Computed values

Q: What does optB88-vdW give for Lu<sub>4</sub>ZrTi<sub>3</sub>O<sub>14</sub> in R-3m, #166 (remark: doubtful)?
A: The directional harmonic mean hole mass ⟨1/m<sub>h</sub>*⟩⁻¹ is 1.382 m0.

Q: What does PBEsol give for Fr3CsH4O4 in P1 (remark: doubtful)?
A: The directional harmonic mean hole mass ⟨1/m<sub>h</sub>*⟩⁻¹ is 2.354 m0.

Task: estimate the PBEsol result for BeGeN2 in I-42d.
Answer: directional harmonic mean hole mass ⟨1/m<sub>h</sub>*⟩⁻¹ 0.544 m0, Voigt–Reuss–Hill shear modulus 145.4 GPa, Young's modulus (Voigt–Reuss–Hill average) 351.8 GPa, C11 319.2 GPa and C12 140.6 GPa

Task: estimate the r2SCAN+D3(BJ) result for a two-dimensional crystal of W<sub>4</sub>MoS<sub>6</sub>Te<sub>4</sub> in Cm, #8 (1L nanosheet) (remark: doubtful).
Answer: directional harmonic mean hole mass ⟨1/m<sub>h</sub>*⟩⁻¹ 0.529 m0

Task: estimate the r2SCAN+D3(BJ)-ATM result for HfSn<sub>2</sub>S<sub>3</sub>Se<sub>3</sub> in R3, #146.
Answer: directional harmonic mean hole mass ⟨1/m<sub>h</sub>*⟩⁻¹ 0.440 m0

Q: What does r2SCAN give for Cd3HgS2Se2 in R3m?
A: The directional harmonic mean hole mass ⟨1/m<sub>h</sub>*⟩⁻¹ is 0.205 m0.

Task: estimate the PBEsol result for HfGeO4 in P4/nbm (remark: doubtful: two programs disagree under PBEsol).
Answer: directional harmonic mean hole mass ⟨1/m<sub>h</sub>*⟩⁻¹ 2.917 m0

Q: What does HSE06 give for Pb2Bi2AsPO10 in P1?
A: The directional harmonic mean hole mass ⟨1/m<sub>h</sub>*⟩⁻¹ is 1.452 m0 and the energy relative to the composition-weighted average of PbBiPO<sub>5</sub> and PbBiAsO<sub>5</sub> in their P-1 forms is 3.348 meV/atom.

Task: estimate the PBEsol result for SnPb5S3Te2Se in Cm (remark: doubtful: the gap is so narrow that the bands may be inverted).
Answer: directional harmonic mean hole mass ⟨1/m<sub>h</sub>*⟩⁻¹ 0.107 m0

Q: What does rVV10 give for a two-dimensional crystal of InSbSe<sub>3</sub> in Cmc2<sub>1</sub>, #36 (1L nanosheet)?
A: The directional harmonic mean hole mass ⟨1/m<sub>h</sub>*⟩⁻¹ is 0.364 m0.

Q: What does r2SCAN give for Rb<sub>2</sub>PdO<sub>2</sub> in Immm, #71?
A: The directional harmonic mean hole mass ⟨1/m<sub>h</sub>*⟩⁻¹ is 1.780 m0.

Task: estimate the r2SCAN+SOC result for Ba<sub>4</sub>Bi<sub>2</sub>S in I4/mmm, #139.
Answer: directional harmonic mean hole mass ⟨1/m<sub>h</sub>*⟩⁻¹ 0.217 m0

Q: What does rVV10 give for a two-dimensional crystal of Li<sub>2</sub>TeI<sub>6</sub> in R-3, #148 (number of layers: 2)?
A: The directional harmonic mean hole mass ⟨1/m<sub>h</sub>*⟩⁻¹ is 0.644 m0.

Q: What does r2SCAN+D3(BJ)-ATM give for Cd<sub>6</sub>S<sub>5</sub>Se in C222, #21?
A: The directional harmonic mean hole mass ⟨1/m<sub>h</sub>*⟩⁻¹ is 0.332 m0.

Task: estimate the mBJ result for Mg<sub>2</sub>Ag<sub>4</sub>SnGeSe<sub>8</sub> in C2, #5.
Answer: directional harmonic mean hole mass ⟨1/m<sub>h</sub>*⟩⁻¹ 0.636 m0 and median optical transition energy 5.453 eV

Q: What does PBEsol give for BeCdSi<sub>2</sub>P<sub>4</sub> in I-4, #82?
A: The directional harmonic mean hole mass ⟨1/m<sub>h</sub>*⟩⁻¹ is 0.304 m0, the Voigt–Reuss–Hill shear modulus is 52.20 GPa, the Young's modulus (Voigt–Reuss–Hill average) is 131.1 GPa, the C11 is 138.0 GPa, the C12 is 62.52 GPa and the C13 is 66.17 GPa.

Q: What does PBEsol give for Nb<sub>2</sub>Co<sub>2</sub>GaSb in I-42d, #122?
A: The directional harmonic mean hole mass ⟨1/m<sub>h</sub>*⟩⁻¹ is 0.506 m0, the Voigt–Reuss–Hill shear modulus is 92.49 GPa, the Young's modulus (Voigt–Reuss–Hill average) is 237.0 GPa, the C11 is 322.4 GPa and the C12 is 110.6 GPa.

Task: estimate the mTASK result for TiSiO<sub>4</sub> in P6<sub>3</sub>mc, #186 (remark: doubtful).
Answer: directional harmonic mean hole mass ⟨1/m<sub>h</sub>*⟩⁻¹ 1.821 m0

Q: What does r2SCAN give for Ba2OHI in C2/m?
A: The directional harmonic mean hole mass ⟨1/m<sub>h</sub>*⟩⁻¹ is 2.329 m0.

Q: What does LDA give for Sc<sub>2</sub>Se<sub>2</sub>Te in Immm, #71?
A: The directional harmonic mean hole mass ⟨1/m<sub>h</sub>*⟩⁻¹ is 0.219 m0.

Q: What does PBEsol give for CdNb2O6 in C2/m?
A: The directional harmonic mean hole mass ⟨1/m<sub>h</sub>*⟩⁻¹ is 1.150 m0, the Voigt–Reuss–Hill shear modulus is 46.56 GPa, the Young's modulus (Voigt–Reuss–Hill average) is 122.7 GPa, the highest zone-center phonon frequency of the computed cell is 833.5 cm^-1, the VRH Poisson's ratio is 0.318 and the polycrystalline P-wave velocity is 5.638 km/s.

Task: estimate the LDA result for Sr<sub>4</sub>SnPbS<sub>6</sub> in C2, #5.
Answer: directional harmonic mean hole mass ⟨1/m<sub>h</sub>*⟩⁻¹ 1.126 m0 and energy relative to the composition-weighted average of Sr<sub>2</sub>SnS<sub>3</sub> and Sr<sub>2</sub>PbS<sub>3</sub> in their C2/c forms 0.065 meV/atom

Task: estimate the r2SCAN result for Mg<sub>2</sub>Sn<sub>2</sub>GeO<sub>8</sub> in C2, #5 (remark: doubtful).
Answer: directional harmonic mean hole mass ⟨1/m<sub>h</sub>*⟩⁻¹ 2.667 m0

Task: estimate the PBEsol result for Mg2AgGaSe3S in Cm.
Answer: directional harmonic mean hole mass ⟨1/m<sub>h</sub>*⟩⁻¹ 0.478 m0, highest zone-center phonon frequency of the computed cell 336.2 cm^-1, median optical transition energy 5.417 eV and energy relative to the composition-weighted average of Mg<sub>2</sub>AgGaS<sub>4</sub> and Mg<sub>2</sub>AgGaSe<sub>4</sub> in their I-42m forms 2.887 meV/atom

Task: estimate the r2SCAN result for MoWOsTe<sub>4</sub> in P-1, #2.
Answer: directional harmonic mean hole mass ⟨1/m<sub>h</sub>*⟩⁻¹ 0.576 m0 and energy relative to the composition-weighted average of Mo<sub>2</sub>OsTe<sub>4</sub> and W<sub>2</sub>OsTe<sub>4</sub> in their P-1 forms -2.532 meV/atom

Q: What does r2SCAN give for Pb3SSeTe in C2/m?
A: The directional harmonic mean hole mass ⟨1/m<sub>h</sub>*⟩⁻¹ is 0.158 m0.

Task: estimate the PBEsol result for GaAl<sub>2</sub>As<sub>3</sub> in Cmc2<sub>1</sub>, #36.
Answer: directional harmonic mean hole mass ⟨1/m<sub>h</sub>*⟩⁻¹ 0.226 m0, Voigt–Reuss–Hill shear modulus 38.80 GPa, Young's modulus (Voigt–Reuss–Hill average) 98.64 GPa, VRH Poisson's ratio 0.271 and empirically predicted hardness H<sub>V</sub> 5.859 GPa

Task: estimate the r2SCAN result for Ru<sub>2</sub>SbAsS<sub>2</sub> in P2<sub>1</sub>, #4.
Answer: directional harmonic mean hole mass ⟨1/m<sub>h</sub>*⟩⁻¹ 0.946 m0 and energy relative to the composition-weighted average of RuAsS and RuSbS in their P21 forms 7.815 meV/atom

Q: What does WC give for Cs<sub>2</sub>HOCl in P2<sub>1</sub>/m, #11 (remark: doubtful)?
A: The directional harmonic mean hole mass ⟨1/m<sub>h</sub>*⟩⁻¹ is 4.202 m0.

Q: What does PBEsol+D3 give for In<sub>3</sub>Ga<sub>5</sub>Se<sub>4</sub>S<sub>4</sub> in Pm, #6?
A: The directional harmonic mean hole mass ⟨1/m<sub>h</sub>*⟩⁻¹ is 0.304 m0.

Task: estimate the TASK result for MgCdZn<sub>2</sub>S<sub>4</sub> in I-42m, #121.
Answer: directional harmonic mean hole mass ⟨1/m<sub>h</sub>*⟩⁻¹ 0.562 m0

Task: estimate the LDA result for Rb<sub>2</sub>SbF<sub>5</sub> in Cmcm, #63 (remark: doubtful).
Answer: directional harmonic mean hole mass ⟨1/m<sub>h</sub>*⟩⁻¹ 7.990 m0